Computed values

crystal & space group & functional & result \\
\hline
YGaSi2 & P4/mmm, #123 & PBEsol & basal-plane ρλ 9.571 10⁻¹⁶ Ω m²; ρ × λ parallel to the c axis 9.047 10⁻¹⁶ Ω m²; Poisson's ratio (Voigt–Reuss–Hill average) 0.288; longitudinal sound velocity vl (polycrystalline) 5.374 km/s; polycrystalline transverse sound velocity 2.933 km/s; θD from elastic constants 373.5 K \\
CuZn2Al & I-4m2, #119 & PBEsol & basal-plane ρλ 6.755 10⁻¹⁶ Ω m²; ρ × λ parallel to the c axis 7.506 10⁻¹⁶ Ω m² \\
Pd3Zn & P-6m2 & PBEsol & basal-plane ρλ 7.218 10⁻¹⁶ Ω m²; ρ × λ parallel to the c axis 14.70 10⁻¹⁶ Ω m² \\
YAuCuSi2 & I-4m2, #119 & PBEsol & basal-plane ρλ 19.40 10⁻¹⁶ Ω m²; ρ × λ parallel to the c axis 20.42 10⁻¹⁶ Ω m²; Poisson's ratio (Voigt–Reuss–Hill average) 0.282; longitudinal sound velocity vl (polycrystalline) 5.191 km/s; polycrystalline transverse sound velocity 2.860 km/s; θD from elastic constants 372.0 K \\